Task: estimate the DFT-PBEsol result for Mg4MnO5 (I4/mmm) (+1% biaxial strain in the (001) plane).
Answer: length of lattice vector a 3.025 Å, c-axis lattice parameter 21.24 Å, calculated density 3.969 g/cm^3, mean nearest-neighbor separation 2.097 Å, shortest Mn–neighbor distance in the first coordination shell 2.139 Å and distance from Mn to its farthest first-shell neighbor 2.192 Å

Q: What does MACE-MPA-0 (machine-learned potential) give for orthorhombic Mg<sub>3</sub>Hf<sub>2</sub>O<sub>7</sub> (Cmc2<sub>1</sub>)?
A: The atomic volume is 11.6 A^3/atom.

Q: What does MACE-MPA-0 (machine-learned potential) give for tetragonal NaLaHf<sub>2</sub>O<sub>6</sub> (P4/mmm) (external pressure of 3 GPa)?
A: The atomic volume is 13.6 A^3/atom.

Q: What does MACE-MPA-0+D3(BJ) (machine-learned potential) give for orthorhombic ordered W<sub>0.5</sub>Mo<sub>0.5</sub>S<sub>2</sub> (Pmma) (external pressure of 4 GPa)?
A: The atomic volume is 16.9 A^3/atom.